First-principles data

crystal & case & method & remark & intrinsic-atomic-orbital (IAO) charge of O (ground state) [e] \\
\hline
orthorhombic Hf0.5Zr0.5O2(100) on amorphous SiO2 & O atom (bonded to 1 Si at 1.61 Å, 1 Zr at 2.07 Å and 1 Hf at 2.46 Å; 0.5 Å from the defect's centre; 0.1 Å into the orthorhombic Hf0.5Zr0.5O2 from the interface) at an O vacancy (charge +2; 0.3 Å into the orthorhombic Hf0.5Zr0.5O2 from the interface) in a stack & HSE06 hybrid DFT & one small model of the interface; the alloy is an ordered stand-in; includes a wider rearrangement of the stack; atoms move off their sites; the defect has rebonded away from its first site & -0.87 \\
SiO2 on (111)-oriented Si & O atom (bonded to 1 H at 0.96 Å and 1 Si at 1.62 Å with an angle of 118°; 4.5 Å into the amorphous SiO2 from the interface) in a stack & HSE06 hybrid DFT & one small model of the interface & -0.85 \\
SiO2 on the polar faces of GaN & O atom (bonded to 1 H at 1.03 Å, 1 Si at 1.65 Å and 1 Ga at 1.94 Å; bonded to the added H; 1.8 Å into the amorphous SiO2 from the interface at the N face (000-1) of GaN) at interstitial H (charge +1; 2.4 Å into the amorphous SiO2 from the interface at the N face (000-1) of GaN) in a stack & HSE06 hybrid DFT & one small model of the interface & -0.76 \\
SiO2 on Si3N4 & O atom (bonded to 2 Si at 1.65 to 1.67 Å with an angle of 140°; 2.4 Å from the defect's centre; 2.7 Å into the amorphous SiO2 from the interface) at an O vacancy (charge 0; 4.0 Å into the amorphous SiO2 from the interface) in a stack & HSE06 hybrid DFT & one small model of the interface & -0.90 \\
model 2 of an amorphous SiO2 film on amorphous InGaZnO4 & O atom (bonded to 2 Si at 1.67 to 1.72 Å and 1 In at 2.28 Å; 4.9 Å from the defect's centre; 1.8 Å into the amorphous SiO2 from the interface) at an O vacancy (charge +2; 0.4 Å into the amorphous SiO2 from the interface) in a stack & HSE06 hybrid DFT & one small model of the interface; includes a wider rearrangement of the stack & -0.88 \\
amorphous Al2O3 on amorphous InGa3Zn2O8 & O atom (bonded to 3 Al at 1.77 to 2.01 Å; 4.1 Å from the defect's centre; 4.1 Å into the amorphous Al2O3 from the interface) at an O vacancy (charge +2; 5.2 Å into the amorphous Al2O3 from the interface) in a stack & HSE06 hybrid DFT & one small model of the interface & -0.88 \\
lanthanum-doped HfO2/SiO2 on (001) silicon & O atom (bonded to 1 Si at 1.59 Å and 1 Hf at 1.99 Å with an angle of 140°; 2.5 Å into the amorphous SiO2 from the SiO2/HfO2 interface nearest the channel's lower face) in a stack & HSE06 hybrid DFT & one small model of the interface & -0.87 \\
amorphous Al2O3 on amorphous SiO2 & O atom (bonded to 2 Si at 1.55 to 1.68 Å with an angle of 146°; 2.4 Å from the defect's centre; 6.4 Å into the amorphous SiO2 from the interface) at an O vacancy (charge +2; 5.9 Å into the amorphous SiO2 from the interface) in a stack & HSE06 hybrid DFT & one small model of the interface & -0.86 \\
ZrO2/SiO2 on Si(001) & O atom (bonded to 1 Si at 1.64 Å and 1 Zr at 1.96 Å with an angle of 128°; 2.0 Å into the amorphous SiO2 from the SiO2/ZrO2 interface nearest the channel's upper face) in a stack & HSE06 hybrid DFT & one small model of the interface & -0.84 \\
SiO2 (nitrided) on SiC (4H polytype, polar planes) & O atom (bonded to 2 Si at 1.62 to 1.63 Å with an angle of 150°; 4.6 Å into the amorphous SiO2 from the interface at the Si face (0001) of 4H-SiC) in a stack & HSE06 hybrid DFT & one small model of the interface & -0.91 \\
all-amorphous HfO2-on-Al2O3 stack & O atom (bonded to 1 Al at 1.84 Å and 2 Hf at 2.08 to 2.12 Å; 2.8 Å from the defect's centre; 1.7 Å into the amorphous HfO2 from the interface) at an O vacancy (charge +1; spin moment 1 μB; 3.1 Å into the amorphous HfO2 from the interface) in a stack & HSE06 hybrid DFT & one small model of the interface & -0.83 \\
monoclinic HfO2(001) on amorphous SiO2 & O atom (bonded to 2 Si at 1.63 to 1.67 Å with an angle of 117°; 1.2 Å into the amorphous SiO2 from the interface) in a stack & HSE06 hybrid DFT & one small model of the interface & -0.93 \\
a-SiO2/β-Ga2O3(010) & O atom (bonded to 1 Si at 1.59 Å and 1 Ga at 1.76 Å with an angle of 131°; 1.1 Å into the amorphous SiO2 from the interface) in a stack & HSE06 hybrid DFT & one small model of the interface & -0.88 \\
Hf0.5Zr0.5O2 on SiO2/Si(001) & O atom (bonded to 1 Si at 1.60 Å and 2 Hf at 2.21 to 2.35 Å; 0.2 Å into the amorphous Hf0.5Zr0.5O2 from the SiO2/Hf0.5Zr0.5O2 interface nearest the channel's upper face) in a stack & HSE06 hybrid DFT & one small model of the interface & -0.88 \\
amorphous Al2O3 on amorphous In3GaZn2O8 & O atom (bonded to 1 N at 1.54 Å and 2 Al at 1.79 to 1.80 Å; bonded to the added N; 4.3 Å into the amorphous Al2O3 from the interface) at an O vacancy with added N (charge +1; 5.2 Å into the amorphous Al2O3 from the interface) in a stack & HSE06 hybrid DFT & one small model of the interface; includes a wider rearrangement of the stack & -0.59 \\
orthorhombic Hf0.5Zr0.5O2(100) film on an amorphous Al2O3 substrate & O atom (bonded to 3 Al at 1.75 to 2.01 Å; 2.0 Å into the amorphous Al2O3 from the interface) in a stack & HSE06 hybrid DFT & one small model of the interface; the alloy is an ordered stand-in & -0.89 \\